First-principles data

| Formula | System | Functional | Remark | Result |
|---|---|---|---|---|
| In-Ga-Zn oxide (amorphous, 1:3:2 metal atomic ratio) | O atom (neighbours Ga at 1.90 Å (which has 4 O), Ga at 2.04 Å (5 O), Zn at 2.05 Å (4 O); 2.38 Å from the defect) at an O vacancy (charge +2; the missing O was bonded to 2 In, 1 Ga and 1 Zn; nearest metals In at 2.1 Å, Ga at 2.2 Å, Zn at 2.5 Å, Zn at 3.6 Å and In at 3.6 Å), broadened by 1 eV, energy scale aligned to the experimental peak of ZnO | LAK with a full core hole on r²SCAN geometries | such values missed their lab check; a learned potential made the glass | O K-edge onset energy (σ = 0.25 Mb) 531.71 eV; intensity-weighted mean energy of the O K-edge absorption (528–548 eV) 538.13 eV; photon energy of the 1st of 3 absorption maxima at the oxygen K edge 533.7 eV; hν at the 2nd of 3 O K-edge absorption maxima 536.2 eV; O K-edge XAS peak energy E_peak (3rd of 3) 544.4 eV |
| the reaction SiH3CH3* → SiH2CH3* + H* on Si-terminated IrSi(011) (axes b < a < c) | - | optB88-vdW//rev-vdW-DF2 | the same calculation in rev-vdW-DF2 missed its lab check; the saddle has no imaginary mode on a rigid slab; it probably has a faster way to split; the saddle is mainly another motion than the bond's breaking | activation energy (E_a) relative to the adsorbed reactant state 0.04 eV; E_TS − E(gas-phase reactant) -0.37 eV |
| CH3O adlayer on the Si-terminated Mo5Si3 (110) facet | slab area 1.01 × 10⁻¹⁴ cm² per cell | r²SCAN+rVV10//rev-vdW-DF2 | not checked against measurements | integral formation energy per adsorbate at 1.0 nm⁻² coverage, vs. CH4(g), H2O(g) and H2(g) -0.05 eV; integral formation energy per adsorbate at 2.0 nm⁻² coverage, vs. CH4(g), H2O(g) and H2(g) -0.02 eV; integral formation energy per adsorbate at 3.0 nm⁻² coverage, vs. CH4(g), H2O(g) and H2(g) 0.01 eV; integral formation energy per adsorbate at 6.0 nm⁻² coverage, vs. CH4(g), H2O(g) and H2(g) 0.15 eV; integral formation energy per adsorbate at 8.0 nm⁻² coverage, vs. CH4(g), H2O(g) and H2(g) 0.23 eV; integral formation energy per adsorbate at 9.0 nm⁻² coverage, vs. CH4(g), H2O(g) and H2(g) 0.33 eV |
| wurtzite AlN co-doped with B (4.17% of cation sites) and La (4.17% of cation sites) | zero stress, one Al44B2La2N48 special quasirandom structure (SQS) | r²SCAN+rVV10 | - | effective CN of N 3.8; mean bond distance of N to its bonded neighbours 1.879 Å |
| trigonal LiNbO3 | lanthanum substitutional on lithium (La_Li) | r2SCAN | - | no. of unpaired electrons for defect charge +3 1; no. of unpaired electrons for defect charge +2 0.0; no. of unpaired electrons for defect charge +1 1; on-site magnetic moment of La in the +3 charge state, integrated over the PAW sphere 0.02 μB |
| oxygen–mercury neutral-atom pair in isolation | lowest unrestricted SCF solution located | scalar-relativistic r²SCAN | - | expectation value of S² at a separation of 1.1 Å 0.00; expectation value of S² at a separation of 1.2 Å 0.00; expectation value of S² at a separation of 1.3 Å 0.00; expectation value of S² at a separation of 1.4 Å 0.00; expectation value of S² at a separation of 1.5 Å 0.00; expectation value of S² at a separation of 1.6 Å 0.00 |
| an O vacancy near the interface of HfO2/SiO2 on Si(110) | 0.6 Å into the amorphous SiO2 from interface 2, the first interface of SiO2 with HfO2, at a site bonded to 2 Hf + 1 Si | HSE06 | one site in one model; one charge is only metastable; not converged with the cell's size; this method missed its lab check | E(+2/+1) − E_V, with E_V of Si 1.37 eV; trap level depth E_c − E_t for the +2/+1 transition, relative to E_c of silicon -0.25 eV; E_t − E_v (+2/+1), a-SiO2 5.07 eV; trap level (+2/+1) below E_C of a-SiO2 2.40 eV; E_t − E_v (+2/+1), a-HfO2 4.23 eV; trap level (+2/+1) below E_C of a-HfO2 1.33 eV |
| process that consumes MoO2Br2(g) and 5 SiH4(g) to deposit MoSi2(s) and evolve SiBr2(g), 2 SiO(g) and 10 H2(g) | - | r²SCAN+rVV10//rev-vdW-DF2 | this method missed its lab check, putting depositions too far uphill | ΔE_rxn (electronic) 2.19 eV; Gibbs free energy of reaction at 200 °C and 1 bar partial pressure of each gas -2.07 eV; Gibbs free energy of reaction at 300 °C and 1 bar partial pressure of each gas -2.87 eV; Gibbs free energy of reaction at 400 °C and 1 bar partial pressure of each gas -3.70 eV |
| Ge(110), with one H on each top Ge atom | etch step (*Ge)(*GeH)2GeH + HCl(g) → (*Ge)(*GeH)2GeCl + H2(g) (HCl replacing H), 1.36 nm² cell | transition-state theory on RPBE//r²SCAN+rVV10 | r2SCAN+rVV10 missed its lab check on barriers | decadic logarithm of the barrier-crossing frequency per vacant site in s⁻¹ from the gas at 1 Torr and 25 °C -21.4; decadic logarithm of the barrier-crossing frequency per vacant site in s⁻¹ from the gas at 1 Torr and 250 °C -10.8; decadic logarithm of the barrier-crossing frequency per vacant site in s⁻¹ from the gas at 1 Torr and 600 °C -5.0 |
| the reaction CHNH2* → CNH2* + H* on Ni-terminated δ-Ni2Si(100) (axes b < a < c) | - | optB88-vdW//rev-vdW-DF2 | not checked against measurements | energy change of the surface reaction, each species adsorbed on its own 0.49 eV |
| the reaction Al(N(CH3)2)2I* → Al(N(CH3)2)I* + N(CH3)2* on Al-terminated Al3Ta(110) | - | harmonic transition-state theory on rev-vdW-DF2 | this method missed its lab check on barriers | log10 k_fwd (s⁻¹) at 200 °C 3.3; log10 k_fwd (s⁻¹) at 300 °C 5.1; log10 k_fwd (s⁻¹) at 400 °C 6.3; lg(k_rev/s⁻¹) at 300 °C, site-normalised, unit coverages 6.9; log10 of the reactive sticking coefficient at 300 °C 0.0 |
| the gas-phase dissociative electron attachment e⁻ + TaCl4(acac) → TaCl3(acac) + Cl⁻ | acac: acetylacetonato | B2GP-PLYP-D3(BJ)//ωB97X-D3(BJ) | not checked against measurements | thermodynamic threshold (T = 0 K) 0.30 eV |